First-principles data

hexagonal KRbLa2O4 [P-6m2] was studied in r2SCAN, where its elastic stiffness c13 equals 30.10 GPa, its elastic stiffness c33 equals 105.2 GPa, its elastic stiffness c44 equals 19.18 GPa, its isotropic Poisson ratio (VRH) equals 0.293, its polycrystalline longitudinal sound velocity equals 4.806 km/s and its polycrystalline transverse sound velocity equals 2.601 km/s. Within r2SCAN, rhombohedral Mg2AsBiO6 [R3] (lattice fixed to that of Mg2ScBiO6) is found to have an elastic stiffness c13 of 81.89 GPa, an elastic stiffness c33 of 204.5 GPa, an elastic stiffness c44 of 63.09 GPa, an isotropic Poisson ratio (VRH) of 0.289, a polycrystalline longitudinal sound velocity of 6.055 km/s and a polycrystalline transverse sound velocity of 3.300 km/s.